We ran r2SCAN molecular dynamics on one impact of a neutral 25 eV Ar atom on adsorbate-free Cu(110) (normal incidence, impact parameters 1.25 Å to top-layer Cu and 1.01 Å to Cu at depth 1.1 Å, slab at 0 K, depth measured from the topmost host atom, positive inward) (remark: one trajectory, not a mean) and found that its projectile depth at 1.2 fs is -3.77 Å, its projectile depth at 7.1 fs is -3.12 Å, its projectile depth at 13 fs is -2.47 Å, its projectile depth at 19 fs is -1.82 Å, its projectile depth at 25.1 fs is -1.18 Å and its projectile depth at 32.3 fs is -0.56 Å. We ran r2SCAN molecular dynamics on one impact of a neutral 50 eV Ar atom on rearranged form of amorphous SiO2 with F (incident at 30° from the normal, on a line that passes 1.22 Å from F at the top and 0.88 Å from O 3.1 Å below the top, slab at 0 K, depths below the host's highest atom, negative above it) (remark: one trajectory, not a mean; a learned potential made the glass) and found that its projectile depth at 27.7 fs is -0.05 Å, its projectile depth at 32.4 fs is 0.36 Å, its projectile depth at 49.6 fs is 1.67 Å, its projectile depth at 53.8 fs is 1.84 Å, its projectile depth at 90.7 fs is 2.29 Å and its projectile depth at 127.4 fs is 1.17 Å. When one impact of a neutral 5 eV H atom on GaN (0001) bearing three Cl atoms for each four Ga atoms of the top layer (along the surface normal, aiming point 0.1 Å from the uppermost Ga atom, trajectory missing Cl 1.8 Å above the top by 1.78 Å and Cl 1.8 Å above the top by 1.85 Å, 0 K slab, depth d > 0 below the host's highest atom, d < 0 above it) is calculated with r2SCAN molecular dynamics (remark: one trajectory, not a mean), the projectile depth at 0.3 fs is -4.16 Å, the projectile depth at 2.3 fs is -3.53 Å, the projectile depth at 4.4 fs is -2.90 Å, the projectile depth at 6.5 fs is -2.28 Å, the projectile depth at 8.7 fs is -1.65 Å and the projectile depth at 11.4 fs is -1.04 Å. We ran r2SCAN molecular dynamics on one impact of a neutral 25 eV C atom on adsorbate-free buckled-dimer Si(100)-p(2×2) surface (normal incidence, impact parameters 1.79 Å to top-layer Si and 0.84 Å to Si at depth 1.4 Å, slab at 0 K, depth measured from the topmost host atom, positive inward) (remark: one trajectory, not a mean) and found that its projectile depth at 18.4 fs is 0.66 Å, its projectile depth at 19 fs is 0.74 Å, its projectile depth at 39.3 fs is 2.49 Å, its projectile depth at 71.4 fs is 3.64 Å, its projectile depth at 163.8 fs is 2.69 Å and its projectile depth at 286.3 fs is 3.10 Å. When one impact of a neutral 50 eV Ar atom on hydroxylated monoclinic HfO2(-111) with 2.3 terminal OH and 2.3 bridging OH per nm² (incident along the normal, aimed at a point 0.1 Å from the highest Hf atom, on a line that passes 1.78 Å from O 0.7 Å below the top and 0.10 Å from Hf 1.7 Å below the top, slab at 0 K, depths below the host's highest atom, negative above it) is calculated with r2SCAN molecular dynamics (remark: the pseudopotentials make the closest collision's repulsion too high; one trajectory, not a mean), the projectile depth at 0.8 fs is -2.68 Å, the projectile depth at 5 fs is -2.03 Å, the projectile depth at 9.2 fs is -1.38 Å, the projectile depth at 13.4 fs is -0.73 Å, the projectile depth at 17.6 fs is -0.10 Å and the projectile depth at 23.1 fs is 0.41 Å. When one impact of a neutral 5 eV H atom on clean Si0.5Ge0.5(100)-p(2×2) surface with buckled dimers (normal incidence, aimed 0.1 Å from the highest Si atom, along a line passing 0.10 Å from Si 0.9 Å below the top and 1.97 Å from Ge 3.1 Å below the top, slab at 0 K, depths measured down from the host's highest atom, negative above it) is calculated with r2SCAN molecular dynamics (remark: one trajectory, not a mean), the projectile depth at 0.3 fs is -2.11 Å, the projectile depth at 2.3 fs is -1.48 Å, the projectile depth at 4.2 fs is -0.84 Å, the projectile depth at 6 fs is -0.22 Å, the projectile depth at 6.9 fs is -0.02 Å and the projectile depth at 9.1 fs is -0.47 Å. We ran r2SCAN molecular dynamics on one impact of a neutral 25 eV Ar atom on adsorbate-free Al(111) (impact along the surface normal, target point offset 0.1 Å from the highest Al, initial lateral distances 0.10 Å to top Al and 1.54 Å to subsurface Al (2.5 Å deep), substrate temperature 0 K, depths referenced to the highest host atom, positive inward) (remark: one trajectory, not a mean) and found that its projectile depth at 1.2 fs is -3.87 Å, its projectile depth at 7.1 fs is -3.22 Å, its projectile depth at 13 fs is -2.57 Å, its projectile depth at 19.1 fs is -1.92 Å, its projectile depth at 26 fs is -1.31 Å and its projectile depth at 27.5 fs is -1.22 Å. We ran r2SCAN molecular dynamics on one impact of a neutral 35 eV Ar atom on molybdenum (110) with 0.5 monolayer of adsorbed oxygen in threefold hollow sites, forming a (2×1) superstructure (along the surface normal, aiming point 0.1 Å from the uppermost Mo atom, trajectory missing O 1.1 Å above the top by 1.77 Å and O 1.1 Å above the top by 1.78 Å, 0 K slab, depth d > 0 below the host's highest atom, d < 0 above it) (remark: one trajectory, not a mean) and found that its projectile depth at 1 fs is -4.19 Å, its projectile depth at 6 fs is -3.54 Å, its projectile depth at 11 fs is -2.89 Å, its projectile depth at 16 fs is -2.25 Å, its projectile depth at 22.4 fs is -1.55 Å and its projectile depth at 24.7 fs is -1.40 Å. When one impact of a neutral 15 eV He atom on adsorbate-free W(100) (target at 0 K, bombarded at normal incidence, line of incidence 1.86 and 1.91 Å from two W atoms in the top surface plane, depth zero at the highest host atom, negative on the vacuum side) is calculated with r2SCAN molecular dynamics (remark: one trajectory, not a mean), the projectile depth at 253.9 fs is 1.63 Å. We ran r2SCAN molecular dynamics on one impact of a neutral 25 eV Br atom on restructured bare β-Si3N4(0001) surface (θ = 0°, aim point 0.1 Å from the topmost Si, impact parameter 0.10 Å to an Si 0.6 Å below the top and 1.66 Å to an N at the top, T = 0 K, depth positive below the host's top atom, negative above) (remark: one trajectory, not a mean) and found that its projectile depth at 1.2 fs is -3.31 Å, its projectile depth at 9.2 fs is -2.68 Å, its projectile depth at 17.2 fs is -2.05 Å, its projectile depth at 25.3 fs is -1.43 Å, its projectile depth at 32.4 fs is -0.95 Å and its projectile depth at 36.4 fs is -0.77 Å. We ran r2SCAN molecular dynamics on one impact of a neutral 25 eV Ar atom on mixed NH2/NH3-terminated AlN(0001), 3:1 NH2:NH3 over the top Al atoms (along the surface normal, aiming point 0.1 Å from the uppermost Al atom, trajectory missing H 0.6 Å above the top by 0.75 Å and H 0.5 Å above the top by 0.90 Å, 0 K slab, depth d > 0 below the host's highest atom, d < 0 above it) (remark: one trajectory, not a mean) and found that its projectile depth at 96.9 fs is -0.24 Å, its projectile depth at 127.6 fs is -0.69 Å, its projectile depth at 150.6 fs is -1.31 Å, its projectile depth at 187.1 fs is -2.54 Å and its projectile depth at 203.1 fs is -3.15 Å.